HSE06 + spin-orbit coupling run on interface of HgMgS (Hg fraction 0.1875) with MgS, (001) orientation, at the in-plane lattice constant of Zn0.625Cd0.375Se finished: conduction band offset (MgS relative to Hg0.1875Mg0.8125S) = 0.834 eV, valence band offset (Hg0.1875Mg0.8125S relative to MgS) = 0.402 eV, calculated band gap of Hg0.1875Mg0.8125S = 3.10 eV, calculated band gap of MgS = 4.33 eV
HSE06 + spin-orbit coupling run on Al0.125Ga0.875N/Al0.8125Ga0.1875N on GaN(0001) finished: conduction band offset (Al0.8125Ga0.1875N relative to Al0.125Ga0.875N) = 0.867 eV, calculated band gap of Al0.125Ga0.875N = 3.47 eV, calculated band gap of Al0.8125Ga0.1875N = 4.67 eV
HSE06 + spin-orbit coupling run on Si0.875Sn0.125/Si on Si0.375Ge0.625(001) finished: conduction band offset (Si relative to Si0.875Sn0.125) = -0.283 eV, valence band offset (Si0.875Sn0.125 relative to Si) = 0.164 eV, calculated band gap of Si0.875Sn0.125 = 0.830 eV, calculated band gap of Si = 0.711 eV
HSE06 + spin-orbit coupling run on interface of In0.125Ga0.875As0.8125P0.1875 with InAlP (In fraction 0.0625), (001) orientation, at the in-plane lattice constant of GaAs finished: conduction band offset (In0.0625Al0.9375P relative to In0.125Ga0.875As0.8125P0.1875) = -0.200 eV, valence band offset (In0.125Ga0.875As0.8125P0.1875 relative to In0.0625Al0.9375P) = 0.817 eV, calculated band gap of In0.125Ga0.875As0.8125P0.1875 = 1.30 eV, calculated band gap of In0.0625Al0.9375P = 1.92 eV
HSE06 + spin-orbit coupling run on interface of GaAsSb (Sb fraction 0.9375) with AlAs, (110) orientation, at the in-plane lattice constant of In0.96Ga0.04P finished: conduction band offset (AlAs relative to GaAs0.0625Sb0.9375) = 0.0743 eV, valence band offset (GaAs0.0625Sb0.9375 relative to AlAs) = 1.36 eV, calculated band gap of GaAs0.0625Sb0.9375 = 0.390 eV, calculated band gap of AlAs = 1.82 eV
HSE06 + spin-orbit coupling run on GaAs0.5625Sb0.4375/AlAs on AlAs0.75Sb0.25(001) finished: conduction band offset (AlAs relative to GaAs0.5625Sb0.4375) = 0.0565 eV, valence band offset (GaAs0.5625Sb0.4375 relative to AlAs) = 0.940 eV, calculated band gap of GaAs0.5625Sb0.4375 = 0.796 eV, calculated band gap of AlAs = 1.79 eV
HSE06 + spin-orbit coupling run on interface of InGaSb (In fraction 0.25) with AlSb, (001) orientation, at the in-plane lattice constant of GaSb finished: conduction band offset (AlSb relative to In0.25Ga0.75Sb) = 0.540 eV, valence band offset (In0.25Ga0.75Sb relative to AlSb) = 0.516 eV, calculated band gap of In0.25Ga0.75Sb = 0.400 eV, calculated band gap of AlSb = 1.46 eV
HSE06 + spin-orbit coupling run on interface of InGaAs (In fraction 0.6875) with InGaAs (In fraction 0.375), (001) orientation, at the in-plane lattice constant of In0.625Al0.375As finished: conduction band offset (In0.375Ga0.625As relative to In0.6875Ga0.3125As) = 0.0992 eV, valence band offset (In0.6875Ga0.3125As relative to In0.375Ga0.625As) = -0.0548 eV, calculated band gap of In0.6875Ga0.3125As = 0.464 eV, calculated band gap of In0.375Ga0.625As = 0.508 eV
HSE06 + spin-orbit coupling run on In0.5625Ga0.4375As/AlAs0.9375Sb0.0625 on InP(001) finished: conduction band offset (AlAs0.9375Sb0.0625 relative to In0.5625Ga0.4375As) = 0.632 eV, valence band offset (In0.5625Ga0.4375As relative to AlAs0.9375Sb0.0625) = 0.326 eV, calculated band gap of In0.5625Ga0.4375As = 0.601 eV, calculated band gap of AlAs0.9375Sb0.0625 = 1.56 eV
HSE06 + spin-orbit coupling run on interface of ZnCdSe (Zn fraction 0.25) with MgSeTe (Te fraction 0.125), (001) orientation, at the in-plane lattice constant of Zn0.25Cd0.75Se finished: conduction band offset (MgSe0.875Te0.125 relative to Zn0.25Cd0.75Se) = 1.10 eV, valence band offset (Zn0.25Cd0.75Se relative to MgSe0.875Te0.125) = 0.446 eV, calculated band gap of Zn0.25Cd0.75Se = 1.54 eV, calculated band gap of MgSe0.875Te0.125 = 3.08 eV
a dielectric-dependent hybrid + spin-orbit coupling run on interface of KTaO3 with CaHfO3, (001) orientation, at the in-plane lattice constant of SrTiO3 (remark: this method failed a lab check: barrier for electrons) finished: conduction band offset (CaHfO3 relative to KTaO3) = 2.82 eV
HSE06 + spin-orbit coupling run on interface of InGaAs (In fraction 0.25) with AlGaAs (Al fraction 0.5), (001) orientation, at the in-plane lattice constant of GaAs finished: conduction band offset (Al0.5Ga0.5As relative to In0.25Ga0.75As) = 0.613 eV, valence band offset (In0.25Ga0.75As relative to Al0.5Ga0.5As) = 0.394 eV, calculated band gap of In0.25Ga0.75As = 0.950 eV, calculated band gap of Al0.5Ga0.5As = 1.96 eV
HSE06 + spin-orbit coupling run on interface of InGaAs (In fraction 0.8125) with In0.0625Al0.3125Ga0.625As0.125Sb0.875, (001) orientation, at the in-plane lattice constant of InP finished: conduction band offset (In0.0625Al0.3125Ga0.625As0.125Sb0.875 relative to In0.8125Ga0.1875As) = 1.07 eV, valence band offset (In0.8125Ga0.1875As relative to In0.0625Al0.3125Ga0.625As0.125Sb0.875) = -0.559 eV, calculated band gap of In0.8125Ga0.1875As = 0.421 eV, calculated band gap of In0.0625Al0.3125Ga0.625As0.125Sb0.875 = 0.933 eV
HSE06 + spin-orbit coupling run on interface of In0.375Ga0.625As0.875Sb0.125 with Al0.625Ga0.375As0.4375Sb0.5625, (001) orientation, at the in-plane lattice constant of InP finished: conduction band offset (Al0.625Ga0.375As0.4375Sb0.5625 relative to In0.375Ga0.625As0.875Sb0.125) = 1.01 eV, valence band offset (In0.375Ga0.625As0.875Sb0.125 relative to Al0.625Ga0.375As0.4375Sb0.5625) = -0.0260 eV, calculated band gap of In0.375Ga0.625As0.875Sb0.125 = 0.502 eV, calculated band gap of Al0.625Ga0.375As0.4375Sb0.5625 = 1.49 eV
HSE06 + spin-orbit coupling run on interface of In0.5Al0.125Ga0.375As with InAsP (P fraction 0.8125), (001) orientation, at the in-plane lattice constant of InP finished: conduction band offset (InAs0.1875P0.8125 relative to In0.5Al0.125Ga0.375As) = 0.0929 eV, valence band offset (In0.5Al0.125Ga0.375As relative to InAs0.1875P0.8125) = 0.249 eV, calculated band gap of In0.5Al0.125Ga0.375As = 0.825 eV, calculated band gap of InAs0.1875P0.8125 = 1.17 eV
HSE06 + spin-orbit coupling run on In0.9375Ga0.0625As/AlAs0.375Sb0.625 on In0.875Al0.125As(001) finished: conduction band offset (AlAs0.375Sb0.625 relative to In0.9375Ga0.0625As) = 1.14 eV, valence band offset (In0.9375Ga0.0625As relative to AlAs0.375Sb0.625) = -0.0401 eV, calculated band gap of In0.9375Ga0.0625As = 0.322 eV, calculated band gap of AlAs0.375Sb0.625 = 1.42 eV